Computed values

[r2SCAN meta-GGA] ordered Hf2.5Zr2.5Pt3 in Amm2, #38, under biaxial strain of +1.5% in the (001) plane, other dimensions fixed: DOS within ~0.4 eV of EF = 0.851 states/eV per atom, E_strain = 9.815 meV atom⁻¹, average of the two in-plane principal stresses (tension taken as positive) = 5.211 GPa
[DFT (PBE)] KW3O9 in P6mm: DOS within ~0.4 eV of EF = 0.130 states/eV per atom
[DFT (PBE)] TiTaW2Co12 in Amm2, #38, under biaxial strain of +0.75% in the (001) plane: DOS within ~0.4 eV of EF = 0.946 states/eV per atom
[DFT-LDA] NbW2MoSe8 in P-6m2, #187: DOS within ~0.4 eV of EF = 0.218 states/eV per atom